compound	symmetry	system	method	remark	Zr-91 spin-dipolar hyperfine constant A_dip (A∥ = A_iso + 2A_dip) [MHz]
m-zirconium(IV) oxide	-	N_{O}–Cl_{O} pair, charge +3, spin 1/2, on the O site with 3 Zr at a mean 2.09 Å and the O site with 3 Zr at a mean 2.09 Å, about C1 symmetry, nucleus: Zr with 7 O at 2.07 to 2.29 Å, 3.02 Å from the atom with the most spin	hybrid DFT (HSE06)	the isotropic part lacks core polarization	-1.78
HfZrO4	Pc	Al on Zr's site next to Y on Zr's site, polar orthorhombic phase, Hf and Zr in alternate (001) planes, charge -1, spin 1/2, about C1 symmetry, nucleus: Zr with 7 O at 2.06 to 2.25 Å, 3.6 Å from the atom with the most spin	DD-PBE0 on HSE06 geometries	this charge is never the stable one; the isotropic part lacks core polarization	-0.30